{"formula": "HgZn₃S₂Se₂", "sg": "Pmm2, #25", "xc": "DFT-PBEsol", "mean electron mass [m_e]": 0.08}
{"formula": "SnGeO₃", "sg": "P2₁/c, #14", "case": "two-dimensional crystal, layer number N = 1", "xc": "vdW-DF3-opt2", "mean electron mass [m_e]": 0.69}
{"formula": "AgAuB₂O₄", "sg": "C2, #5", "xc": "r²SCAN+D3(BJ)", "mean electron mass [m_e]": 0.79}
{"formula": "Cs₃H₂F", "sg": "Immm, #71", "xc": "r²SCAN+D3(BJ)-ATM", "remark": "doubtful", "mean electron mass [m_e]": 0.76}
{"formula": "Sc₂InAl₂N₅", "sg": "Imm2, #44", "xc": "r²SCAN+D3(BJ)-ATM", "mean electron mass [m_e]": 0.46}
{"formula": "YBr₃", "sg": "R3̄, #148", "xc": "r²SCAN+D3(BJ)", "mean electron mass [m_e]": 1.63}
{"formula": "Au₂AlGaGe₂Se₈", "sg": "C2, #5", "xc": "TM", "mean electron mass [m_e]": 0.14}
{"formula": "KGeH₃", "sg": "P2₁/m, #11", "xc": "DFT-PBEsol", "mean electron mass [m_e]": 0.81}
{"formula": "CsRbH2Br3Cl", "sg": "C2", "xc": "DFT-PBEsol", "mean electron mass [m_e]": 0.37}
{"formula": "Rb₃BiS₄", "sg": "I4̄3m, #217", "xc": "WC", "mean electron mass [m_e]": 0.63}
{"formula": "NiPO₄", "sg": "I4₁md, #109", "xc": "WC", "mean electron mass [m_e]": 1.41}
{"formula": "ZrS₂Br₂", "sg": "C2/m, #12", "xc": "r²SCAN+D3(BJ)-ATM", "mean electron mass [m_e]": 2.79}